Computed values

Ca4NF5 [Immm] / r2SCAN+rVV10 / E_form -3.46 eV/atom
tetragonal Cl2 F2 Pb1 Ra1 [P4mm, #99] / DFT-HSE06 / E_form -2.58 eV/atom
Ba(SCN)2 [C2/c] / r2SCAN+rVV10 / E_form -0.60 eV/atom
nadorite (PbSbO2Cl) / r2SCAN+rVV10 / E_form -1.51 eV/atom